First-principles data

Hf2ZrTiS8 in Pm | vdW-DF3-opt2 (remark: doubtful: it includes the strain energy of another functional's geometry) | energy of mixing from HfZrS4 and HfTiS4 in the P2/m structure 6.733 meV/atom